First-principles data

Task: estimate the r²SCAN result for the (010) face of La1 Rh3 Si2 (Imma) (terminated by a half layer of LaRh over Si).
Answer: directionally averaged tensile surface stress 1.5 N/m

Q: What does r2SCAN+rVV10 give for the (100) face of Cs4 O4 Pb1 (P21/c) (terminated by CsO over Cs)?
A: The directionally averaged tensile surface stress is 0.4 N/m.

Task: estimate the r2SCAN+U result for the (100) surface of TiVF6 (Fm-3m) (ending in F over TiVF4).
Answer: directionally averaged tensile surface stress 0.0 N/m

Q: What does r²SCAN give for the (001) face of Ag5 O4 P1 Te1 (P4/nmm) (terminated by Te over 4 Ag)?
A: The directionally averaged tensile surface stress is 0.1 N/m.